DFT results

| Crystal | System | Functional | Peak restoring force on Br [eV/Å] | Outward z-displacement of Br at max. force [angstrom] | Angle between the flight direction and the surface normal as the Br comes clear [deg] | Kinetic energy of the outgoing bromine atom transverse to the surface normal as it comes free [eV] | Slab kinetic energy at the moment of Br escape [eV] | Largest slab-atom displacement at the moment the ejected Br comes clear [angstrom] |
|---|---|---|---|---|---|---|---|---|
| aminated monoclinic HfO2(001), with 3.8 bridging NH2 and 3.8 bridging OH per nm², then modified (NH2 replaced by Br: 2.8 per nm²) | recoil ejection of Br from the surface, 5.984 eV Br recoil perpendicular to and away from the surface, site 0.15 Å below the outermost atom, 2 Br–Hf surface bonds, cell area 1.06 nm², 0 K, one run | r²SCAN molecular dynamics | 1.61 | 0.71 | 5 | 0.02 | 0.23 | 0.78 |
| Br-modified Ge(100) (6.3 Br atoms/nm² added to the clean p(2×2) buckled-dimer surface) | recoil ejection of Br from the surface, individual trajectory of bromine recoiling perpendicularly outward from the very top of the slab, initial kinetic energy 3.941 eV, 1 Br–Ge bond to the surface, 0 K, 1.28 nm² cell | r²SCAN molecular dynamics | 2.11 | 0.60 | 18 | 0.05 | 0.27 | 0.80 |